DFT results

Formula	System	Method	Remark	Thermodynamic charge-state transition energy (+2/+1) measured from the valence band top of amorphous InGaZnO₄ [eV]
nitrogen substituting for oxygen near the interface of amorphous SiO₂ on amorphous InGaZnO₄	at a depth of 6.3 Å in amorphous InGaZnO₄ from interface 2	HISS	one site in one model; a metastable level in HSE06; the glass itself may hold the carrier; includes a wider rearrangement of the stack; the same calculation in HSE06 missed its lab check	2.96